compound; system; functional; remark; result
a-In–Ga–Zn–O with cation ratio In:Ga:Zn = 2:2:1; "O atom (bonded to 1 In and 2 Ga; 2.70 Å from the defect) at interstitial H (charge -1; as a hydroxyl; nearest metals Ga at 2.3 Å, In at 2.6 Å, In at 2.7 Å, Ga at 2.7 Å and In at 2.9 Å)"; DFT-r2SCAN; "such values missed their lab check; a learned potential made the glass; the structure isn't a minimum in HSE06; metals trap two of the electrons, and in HSE06 such forms are almost never as stable as charge +1"; "quadrupole coupling C_Q of ¹⁷O 5.13 MHz; field-gradient asymmetry η 0.58"
amorphous InGaZnO4 of low density (5.24 g/cm³); "O atom (bonded to 2 In, 1 Ga and 1 Zn; to 1 In, 1 Ga and 2 Zn without the defect; 2.50 Å from the defect) at an O vacancy holding one H (charge +1; as H on metal; the missing O was bonded to 2 In and 1 Zn; nearest metals In at 2.0 Å, In at 2.1 Å, Zn at 2.2 Å, Zn at 3.1 Å and Ga at 3.2 Å)"; LAK on r²SCAN geometries; "such values missed their lab check; a learned potential made the glass"; quadrupole coupling C_Q of ¹⁷O -3.43 MHz
In2O3 in the amorphous state; O atom (bonded to 4 In at 2.15 to 2.39 Å), quenched structure 4, no defects; HSE06 on r²SCAN geometries; "such values missed their lab check; a learned potential made the glass"; quadrupole coupling C_Q of ¹⁷O 3.56 MHz
a-In–Ga–Zn–O with cation ratio In:Ga:Zn = 1:3:6; "O atom (neighbours Ga at 1.83 Å (which has 3 O), Zn at 2.04 Å (4 O), Zn at 2.12 Å (4 O), Zn at 2.21 Å (3 O); 2.49 Å from the defect) at an O vacancy (charge 0; the missing O was bonded to 1 Ga and 3 Zn; nearest metals Zn at 1.4 Å, Zn at 1.6 Å, Zn at 2.0 Å, Ga at 2.5 Å and Zn at 2.9 Å)"; HSE06 on r²SCAN geometries; "such values missed their lab check; a learned potential made the glass"; "quadrupole coupling C_Q of ¹⁷O -4.97 MHz; field-gradient asymmetry η 0.33"
a-In–Ga–Zn–O with cation ratio In:Ga:Zn = 2:1:2; "O atom (bonded to 2 Ga and 2 Zn; to 1 Ga and 2 Zn without the defect; 3.93 Å from the defect) at interstitial H (charge +1; as a hydroxyl; nearest metals Ga at 2.3 Å, Ga at 2.3 Å, Zn at 2.7 Å, In at 2.8 Å and Zn at 3.0 Å)"; HSE06 on r²SCAN geometries; "such values missed their lab check; a learned potential made the glass"; quadrupole coupling C_Q of ¹⁷O 3.88 MHz
amorphous In-Ga-Zn oxide (In:Ga:Zn = 4:2:3); "O atom (of a hydroxyl; neighbours Zn at 2.02 Å (which has 4 O), Zn at 2.05 Å (4 O), In at 2.30 Å (6 O); H at 0.993 Å; 0.99 Å from the defect) at interstitial H (charge +1; as a hydroxyl; nearest metals Zn at 2.3 Å, Zn at 2.4 Å, In at 2.7 Å, In at 2.8 Å and Ga at 2.9 Å)"; HSE06 on r²SCAN geometries; "such values missed their lab check; a learned potential made the glass; the structure isn't a minimum in HSE06; includes a lasting rearrangement of the glass"; "quadrupole coupling C_Q of ¹⁷O -3.87 MHz; field-gradient asymmetry η 0.56"
amorphous indium-zinc oxide (2:1 In:Zn); "O atom (bonded to 3 In and 1 Zn; to 2 In and 1 Zn without the defect; 3.42 Å from the defect) at interstitial H (charge -1; as a hydroxyl; nearest metals In at 2.5 Å, In at 2.8 Å, In at 2.8 Å, In at 3.1 Å and In at 3.4 Å)"; LAK on r²SCAN geometries; "such values missed their lab check; a learned potential made the glass; metals trap two of the electrons, and in HSE06 such forms are almost never as stable as charge +1; includes a lasting rearrangement of the glass"; quadrupole coupling C_Q of ¹⁷O 2.52 MHz
amorphous indium-gallium oxide (2:1 In:Ga); O atom (bonded to 1 In and 2 Ga at 1.86 to 2.15 Å), quenched structure 1, no defects; DFT-r2SCAN; "such values missed their lab check; a learned potential made the glass"; "quadrupole coupling C_Q of ¹⁷O 5.52 MHz; field-gradient asymmetry η 0.21"
amorphous indium-zinc oxide (1:3 In:Zn); O atom (bonded to 1 In and 3 Zn at 1.91 to 2.15 Å), quenched structure 2, no defects; DFT-r2SCAN; "such values missed their lab check; a learned potential made the glass; the sign means little, as η is near 1"; "quadrupole coupling C_Q of ¹⁷O -1.58 MHz; field-gradient asymmetry η 0.90"
amorphous In-Zn oxide (In:Zn = 1:2); "O atom (bonded to 1 In and 3 Zn; 2.71 Å from the defect) at interstitial H (charge -1; as a hydroxyl; nearest metals Zn at 2.5 Å, Zn at 2.5 Å, In at 2.5 Å, Zn at 2.6 Å and Zn at 2.8 Å)"; HSE06 on r²SCAN geometries; "such values missed their lab check; a learned potential made the glass; metals trap two of the electrons, and in HSE06 such forms are almost never as stable as charge +1"; quadrupole coupling C_Q of ¹⁷O -2.04 MHz
a-In–Ga–Zn–O with cation ratio In:Ga:Zn = 2:1:3; "O atom (bonded to 2 In and 2 Zn; 3.52 Å from the defect) at an O vacancy (charge 0; the missing O was bonded to 2 In and 2 Zn; nearest metals Zn at 1.6 Å, In at 1.7 Å, In at 2.4 Å, Zn at 2.4 Å and Zn at 3.7 Å)"; HSE06 on r²SCAN geometries; "such values missed their lab check; a learned potential made the glass; the sign means little, as η is near 1"; quadrupole coupling C_Q of ¹⁷O -2.14 MHz
a-In–Ga–Zn–O with cation ratio In:Ga:Zn = 5:1:6; "O atom (bonded to 2 In and 2 Zn; 3.08 Å from the defect) at interstitial H (charge -1; as H on metal; nearest metals In at 1.9 Å, Zn at 1.9 Å, Zn at 3.0 Å, In at 3.1 Å and In at 3.3 Å)"; LAK on r²SCAN geometries; "such values missed their lab check; a learned potential made the glass; usually not the lowest form at this charge"; quadrupole coupling C_Q of ¹⁷O 2.76 MHz
a-In–Ga–Zn–O with cation ratio In:Ga:Zn = 1:4:1; O atom (bonded to 3 Ga at 1.85 to 1.92 Å), quenched structure 1, no defects; DFT-r2SCAN; "such values missed their lab check; a learned potential made the glass"; "quadrupole coupling C_Q of ¹⁷O 5.79 MHz; field-gradient asymmetry η 0.84"
amorphous indium-gallium oxide (1:1 In:Ga); "O atom (bonded to 3 In and 1 Ga; 3.50 Å from the defect) at an O vacancy (charge 0; the missing O was bonded to 2 In and 1 Ga; nearest metals In at 1.6 Å, In at 1.8 Å, Ga at 2.2 Å, Ga at 3.6 Å and Ga at 3.7 Å)"; HSE06 on r²SCAN geometries; "such values missed their lab check; a learned potential made the glass"; quadrupole coupling C_Q of ¹⁷O -2.42 MHz
amorphous indium-zinc oxide (1:1 In:Zn); "O atom (bonded to 1 In and 3 Zn; 2.84 Å from the defect) at an O vacancy holding one H (charge +1; as H on metal; the missing O was bonded to 1 In and 3 Zn; nearest metals Zn at 1.9 Å, Zn at 2.0 Å, Zn at 2.1 Å, Zn at 2.7 Å and In at 3.0 Å)"; HSE06 on r²SCAN geometries; "such values missed their lab check; a learned potential made the glass; includes a lasting rearrangement of the glass"; quadrupole coupling C_Q of ¹⁷O 3.05 MHz
a-In–Ga–Zn–O with cation ratio In:Ga:Zn = 3:1:2; "O atom (bonded to 1 In, 1 Ga and 1 Zn; 3.77 Å from the defect) at interstitial H (charge +1; as a hydroxyl; nearest metals In at 2.6 Å, In at 2.7 Å, In at 2.7 Å, Zn at 2.9 Å and Ga at 3.0 Å)"; DFT-r2SCAN; "such values missed their lab check; a learned potential made the glass; the structure isn't a minimum in HSE06"; "quadrupole coupling C_Q of ¹⁷O 4.84 MHz; field-gradient asymmetry η 0.60"
a-In–Ga–Zn–O with cation ratio In:Ga:Zn = 5:1:3; O atom (bonded to 3 In and 1 Zn at 1.92 to 2.30 Å), quenched structure 2, no defects; DFT-r2SCAN; "such values missed their lab check; a learned potential made the glass"; "quadrupole coupling C_Q of ¹⁷O 2.97 MHz; field-gradient asymmetry η 0.31"
amorphous gallium-zinc oxide (1:5 Ga:Zn); "O atom (bonded to 1 Ga and 2 Zn; 3.01 Å from the defect) at interstitial H (charge +1; as a hydroxyl; nearest metals Zn at 2.6 Å, Zn at 2.7 Å, Zn at 2.8 Å, Zn at 3.0 Å and Zn at 3.0 Å)"; LAK on r²SCAN geometries; "such values missed their lab check; a learned potential made the glass; includes a lasting rearrangement of the glass"; quadrupole coupling C_Q of ¹⁷O 4.65 MHz
amorphous Ga-Zn oxide (Ga:Zn = 1:1); "O atom (bonded to 1 Ga and 3 Zn; 2.75 Å from the defect) at interstitial H (charge -1; as a hydroxyl; nearest metals Ga at 2.2 Å, Ga at 2.4 Å, Zn at 2.4 Å, Zn at 2.6 Å and Zn at 2.7 Å)"; HSE06 on r²SCAN geometries; "such values missed their lab check; a learned potential made the glass; metals trap two of the electrons, and in HSE06 such forms are almost never as stable as charge +1; includes a lasting rearrangement of the glass"; quadrupole coupling C_Q of ¹⁷O -2.71 MHz
a-In–Ga–Zn–O with cation ratio In:Ga:Zn = 2:1:1; "O atom (bonded to 2 In, 1 Ga and 1 Zn; 3.87 Å from the defect) at an O vacancy holding one H (charge -1; as H on metal; the missing O was bonded to 2 In and 1 Ga; nearest metals Ga at 1.5 Å, In at 1.7 Å, In at 2.3 Å, Ga at 3.8 Å and In at 3.9 Å)"; DFT-r2SCAN; "such values missed their lab check; a learned potential made the glass; metals trap two of the electrons, and in HSE06 such forms are almost never as stable as charge +1"; "quadrupole coupling C_Q of ¹⁷O 2.19 MHz; field-gradient asymmetry η 0.24"
amorphous In-Ga oxide (In:Ga = 3:1); "O atom (bonded to 4 In; 2.63 Å from the defect) at interstitial H (charge -1; as a hydroxyl; nearest metals In at 2.5 Å, In at 2.7 Å, In at 2.7 Å, In at 2.7 Å and In at 2.8 Å)"; DFT-r2SCAN; "such values missed their lab check; a learned potential made the glass; it may ionize in a larger cell; metals trap two of the electrons, and in HSE06 such forms are almost never as stable as charge +1"; "quadrupole coupling C_Q of ¹⁷O 3.04 MHz; field-gradient asymmetry η 0.56"
a-In–Ga–Zn–O with cation ratio In:Ga:Zn = 4:1:1; "O atom (bonded to 2 In and 2 Ga; 3.95 Å from the defect) at an O vacancy (charge +2; the missing O was bonded to 3 In and 1 Ga; nearest metals In at 2.2 Å, Ga at 2.2 Å, In at 2.4 Å, In at 2.7 Å and Zn at 3.0 Å)"; DFT-r2SCAN; "such values missed their lab check; a learned potential made the glass; includes a lasting rearrangement of the glass"; "quadrupole coupling C_Q of ¹⁷O 4.18 MHz; field-gradient asymmetry η 0.66"
a-In–Ga–Zn–O with cation ratio In:Ga:Zn = 1:2:1; "O atom (bonded to 2 In, 1 Ga and 1 Zn; 2.84 Å from the defect) at an O vacancy holding one H (charge +1; as H on metal; the missing O was bonded to 3 Ga; nearest metals Ga at 1.7 Å, Ga at 2.7 Å, Zn at 3.2 Å, Ga at 3.3 Å and Zn at 3.5 Å)"; HSE06 on r²SCAN geometries; "such values missed their lab check; a learned potential made the glass; the sign means little, as η is near 1"; quadrupole coupling C_Q of ¹⁷O 2.67 MHz
amorphous Ga-Zn oxide (Ga:Zn = 1:2); "O atom (bonded to 1 Ga and 3 Zn; 3.71 Å from the defect) at an O vacancy holding two H (charge +2; as one H on metal and a hydroxyl; the missing O was bonded to 2 Ga and 1 Zn; nearest metals Ga at 1.8 Å, Ga at 1.9 Å, Zn at 2.3 Å, Zn at 2.7 Å and Zn at 3.6 Å)"; DFT-r2SCAN; "such values missed their lab check; a learned potential made the glass"; "quadrupole coupling C_Q of ¹⁷O 3.65 MHz; field-gradient asymmetry η 0.87"
a-In–Ga–Zn–O with cation ratio In:Ga:Zn = 1:1:2; "O atom (bonded to 2 In, 1 Ga and 1 Zn; 2.88 Å from the defect) at interstitial H (charge -1; as a hydroxyl; nearest metals Zn at 2.3 Å, Zn at 2.3 Å, Ga at 2.5 Å, Ga at 2.8 Å and In at 3.0 Å)"; LAK on r²SCAN geometries; "such values missed their lab check; a learned potential made the glass; metals trap two of the electrons, and in HSE06 such forms are almost never as stable as charge +1"; quadrupole coupling C_Q of ¹⁷O 3.10 MHz
Ga2O3 in the amorphous state; "O atom (bonded to 3 Ga; 2.69 Å from the defect) at interstitial H (charge -1; as a hydroxyl; nearest metals Ga at 2.4 Å, Ga at 2.4 Å, Ga at 2.8 Å, Ga at 3.0 Å and Ga at 3.3 Å)"; DFT-r2SCAN; "such values missed their lab check; a learned potential made the glass; metals trap two of the electrons, and in HSE06 such forms are almost never as stable as charge +1; includes a lasting rearrangement of the glass"; "quadrupole coupling C_Q of ¹⁷O 5.72 MHz; field-gradient asymmetry η 0.45"
a-In–Ga–Zn–O with cation ratio In:Ga:Zn = 2:3:1; "O atom (bonded to 2 Ga and 2 Zn; 2.54 Å from the defect) at an O vacancy holding two H (charge 0; as two H on metals; the missing O was bonded to 1 In and 2 Ga; nearest metals Ga at 1.8 Å, In at 2.1 Å, Ga at 2.5 Å, Zn at 3.3 Å and Ga at 3.4 Å)"; DFT-r2SCAN; "such values missed their lab check; a learned potential made the glass"; "quadrupole coupling C_Q of ¹⁷O -1.99 MHz; field-gradient asymmetry η 0.86"